DFT results

- Ni at the Σ7(321)[-111] symmetric tilt GB in bcc W, occupying W lattice sites, 5.32 solutes per nm²: r2SCAN meta-GGA (remark: the solute changed the boundary's structure) minimum Ni-W internuclear distance 2.37 Å, minimum Ni-Ni internuclear distance 2.74 Å, QTAIM (Bader) atomic charge of the Ni solute -0.60 e, GB expansion along the plane normal, referenced to the clean GB -0.38 Å